Computed values

We ran DFT (PBE) on PtLi(10-10) surface [No. 194] (remark: perhaps lowered by a distortion) and found that its surface energy is 1.22 J/m^2. We ran r²SCAN+rVV10 on Al3BC(11-20) surface [No. 194] and found that its surface energy is 2.30 J/m^2. When TaON(011) surface [No. 62] is calculated with r2SCAN meta-GGA, the surface energy is 0.94 J/m^2. When the (101) surface of CaPdAs [Pnma] is calculated with r2SCAN meta-GGA, the surface energy is 0.75 J/m^2. We ran r2SCAN meta-GGA on Ir3LuB2(11-21) surface [No. 191] and found that its surface energy is 2.03 J/m^2. When Ta2Tl2O7(331) surface [No. 227] is calculated with r2SCAN meta-GGA (remark: perhaps lowered by a distortion), the surface energy is 0.95 J/m^2. When CuLaC(001) surface [No. 12] is calculated with r2SCAN meta-GGA, the surface energy is 1.10 J/m^2. When Be2CaP2(01-11) surface [No. 164] is calculated with r²SCAN+rVV10, the surface energy is 0.68 J/m^2. We ran r²SCAN+rVV10 on the (100) surface of Sr3NPo [Pm-3m] and found that its surface energy is 0.35 J/m^2. When RhNiP(100) surface [No. 129] (spin-unpolarized) is calculated with r²SCAN+rVV10, the surface energy is 2.22 J/m^2. We ran r2SCAN meta-GGA on Hg3Te2(0001) surface [No. 164] and found that its surface energy is 0.06 J/m^2. We ran DFT (PBE) on GaScCa(001) surface [No. 139] and found that its surface energy is 0.43 J/m^2. We ran r2SCAN meta-GGA on B27-TiB(101) surface and found that its surface energy is 3.04 J/m^2. We ran r²SCAN+rVV10 on KCuO2H2(11-1) surface [No. 14] (remark: perhaps lowered by a distortion) and found that its surface energy is 0.25 J/m^2. We ran DFT (PBE) on Pt3Li2Cs(0001) surface [No. 191] and found that its surface energy is 0.54 J/m^2. When ScOF(331) surface [No. 70] is calculated with r2SCAN meta-GGA, the surface energy is 0.80 J/m^2.